Computed values

Task: estimate the PBEsol ΔSCF on r2SCAN+rVV10 geometries result for a surface Ti atom (bonded to 7 Si, and to N of the adsorbate; 0.2 Å above the adsorbate-free surface's top heavy atom) beside intact adsorbed SiMe3(NMe2) on clean C54-TiSi₂(001) (0.64 nm⁻² coverage) (remark: its lab check passed, but had no case like this; the thin slab distorts; the surface is metastable, as it has a lower form; a bond of the surface opens).
Answer: Ti 2p3/2 BE shift from the substrate signal 0.73 eV

Q: What does transition-state theory on rev-vdW-DF2//r2SCAN+rVV10 give for the reaction RuO4 → RuO3* + O* at a full inhibitor layer of 2,2,6,6-tetramethyl-3,5-heptanedione (enol) (bound by Hthd → C11H19O2* + ½ H2; 1.9 per nm²) on bare Ru(0001) (1.57 nm² cell, gas at 10 Pa) (remark: not checked against measurements; from a constrained structure, not a true saddle; other bonds change too; the adsorbed precursor is ionized, so this holds only at about one per cell; the inhibitors move aside, over an unknown barrier; the top may be a constrained point on the way into the layer; with estimated vibrations)?
A: The log10(net TOF / s⁻¹) at 150 °C, without competing reactions is 4.3, the log10(net TOF / s⁻¹) at 250 °C, without competing reactions is 4.2 and the log10(net TOF / s⁻¹) at 350 °C, without competing reactions is 4.0.

Q: What does r2SCAN+rVV10 give for the reaction [CH3O3S]* + Mo(CO)6 → [CH3O3S]Mo(CO)5* + CO at a full inhibitor layer of methanesulfonic acid (bound by MeSO3H + OH* → CH3SO3* + H2O; 3.4 per nm²) on a-SiO₂ slab with 4.1 surface OH per nm² (in-plane cell area 1.45 nm²) (remark: not checked against measurements; one patch of a glass that a learned potential made; the slab has a lower form)?
A: The energy of the transition state with respect to the separated reactants is 0.90 eV, the activation barrier from the adsorbed state is 1.53 eV, the ΔE_r for forming the adsorbed products from the non-interacting reactants is 0.44 eV and the reaction energy from the separated reactants to the separated products is 0.62 eV.

Q: What does LC-ωPBE-D3(BJ)/SMD//B3LYP-D4 give for aqueous acidic Si–N hydrolysis in a silicon nitride cluster model (ring Si(OH)₂NH(SiH₂NH)₂, site Si(OH)₂-NH, acid H₃O⁺) (3 additional explicit H₂O, etchant at 1 mol L⁻¹, associative reaction path) (remark: this method missed its lab check; ωB97M-V's Si-N barriers are far below those from measured etch rates)?
A: The activation free energy at 25 °C (largest rise from the reactants or any earlier minimum) is 44.5 kJ/mol and the log10 k (Eyring, per bond, k in s⁻¹, 25 °C, 1 M etchant) is 5.0.

Task: estimate the optB88-vdW//rev-vdW-DF2 result for Ir(EtCp)(chd) adsorbed on Ir(211) (chd: 1,3-cyclohexadiene) (remark: the same calculation in rev-vdW-DF2 missed its lab check).
Answer: adsorption energy E_ads (negative = bound) -4.84 eV and formation energy relative to Ir(s), CH₄(g) and H₂(g) 9.36 eV

Q: What does RPBE on rescaled PBEsol geometries give for the (5 -1 1) surface of TiN [Fm-3m] (unreconstructed, vicinal to (100), lowest-energy edge termination in PBEsol at midway chemical potentials, whose least coordinated atom is N with 3 neighbours, with 0.5 more N atoms per period than the crystal and its terraces would have) (remark: not checked against measurements)?
A: The work function Φ is 3.80 eV.

Q: What does DFT-HSE06 give for interstitial O in bixbyite In2O3 [Ia-3] (net spin 1 μB at charge -1 and 0 μB at charge -2) (remark: one charge is never the lowest (negative U); such energies were too low in their lab check)?
A: The vertical photoionization energy for electron emission from charge state -2 is 1.65 eV.

Task: estimate the DFT-PBEsol result for wurtzite Al₀.₇₅Sc₀.₂₅N containing 8.33 at.% gallium relative to total cations ((0001) growth plane, +2% biaxial strain, disorder represented by a single quasi-random Al₃₂Sc₁₂Ga₄N₄₈ supercell) (remark: not checked against measurements).
Answer: piezoelectrically stiffened longitudinal sound velocity along the c axis 8.40 km s⁻¹